{"compound": "N-on-O substitutional defect near the amorphous SiO2/amorphous InGaZnO4 heterointerface", "system": "1.3 Å into the a-InGaZnO4 from interface 1", "method": "HISS", "remark": "one site in one model; the glass itself may hold the carrier; includes a wider rearrangement of the stack; an unsure charge correction; the same calculation in HSE06 missed its lab check", "E(+5/0) − E_V, with E_V of amorphous InGaZnO4 [eV]": 2.72, "E(+5/-1) − E_V, with E_V of amorphous InGaZnO4 [eV]": 2.74}